Computed values

When face-centered cubic nickel (uniaxially strained by +0.8% along [001]) is calculated with PBEsol, the net magnetic moment μ is 0.62 μB per atom. In experiments on unstrained Ni (Fm-3m), the saturation moment per atom is 0.6 μB (bulk).
When Fe6 Ru1 (C2/m, #12) (ε = +3% along [010], all other strain components zero) is calculated with LDA, the net magnetic moment μ is 2.06 μB per atom.